Simulation summary

triclinic C₆H₁₂Cl₄N₂O₂Sn (P1̄, no. 2) | r²SCAN+rVV10 | electrons per atom (filled shells, N 2p) 4.1 | band centre from the valence band top (filled shells, N 2p) -5.32 eV | electrons per atom (filled shells, H 1s) 0.6 | band centre from the valence band top (filled shells, H 1s) -5.50 eV | electrons per atom (filled shells, Sn 5s) 1.1 | band centre from the valence band top (filled shells, Sn 5s) -6.84 eV
orthorhombic La₇AsN₅ (Cmcm, no. 63) | r2SCAN | electrons per atom (filled shells, As 4p) 3.8 | band centre from the Fermi level (filled shells, As 4p) -2.64 eV | electrons per atom (filled shells, N 2p) 3.9 | band centre from the Fermi level (filled shells, N 2p) -2.75 eV
orthorhombic GeAsTe₂ (Pmmm, no. 47) | r²SCAN+rVV10 | electrons per atom (filled shells, Ge 4s) 1.8 | band centre from the Fermi level (filled shells, Ge 4s) -7.90 eV | electrons per atom (filled shells, Ge 4p) 2.3 | band centre from the Fermi level (filled shells, Ge 4p) -4.31 eV | electrons per atom (filled shells, As 4s) 1.9 | band centre from the Fermi level (filled shells, As 4s) -10.86 eV
triclinic C₇H₁₁Cl₃O (P1̄, no. 2) | r²SCAN+rVV10 | electrons per atom (filled shells, Cl 3p) 5.1 | band centre from the valence band top (filled shells, Cl 3p) -3.34 eV
Ni2AlSi (P21) | r2SCAN | electrons per atom (filled shells, Ni 3d) 8.9 | band centre from the Fermi level (filled shells, Ni 3d) -2.89 eV | electrons per atom (filled shells, Al 3p) 2.4 | band centre from the Fermi level (filled shells, Al 3p) -5.18 eV | electrons per atom (filled shells, Si 3p) 3.0 | band centre from the Fermi level (filled shells, Si 3p) -5.31 eV
cubic K₂LiAlF₆ (Fm3̄m, no. 225) | r2SCAN | electrons per atom (filled shells, K 3p) 6.0 | band centre from the valence band top (filled shells, K 3p) -9.04 eV | electrons per atom (filled shells, Al 3p) 0.5 | band centre from the valence band top (filled shells, Al 3p) -2.78 eV | electrons per atom (filled shells, F 2p) 5.8 | band centre from the valence band top (filled shells, F 2p) -1.39 eV
monoclinic CsK₂VF₆ (P2₁/c, no. 14) | r²SCAN+U | electrons per atom (filled shells, F 2p) 5.7 | band centre from the valence band top (filled shells, F 2p) -4.47 eV
orthorhombic Sc₂HfCu₄Ge₄ (Immm, no. 71) | r2SCAN | electrons per atom (filled shells, Ge 4s) 1.4 | band centre from the Fermi level (filled shells, Ge 4s) -9.66 eV | electrons per atom (filled shells, Ge 4p) 3.4 | band centre from the Fermi level (filled shells, Ge 4p) -3.73 eV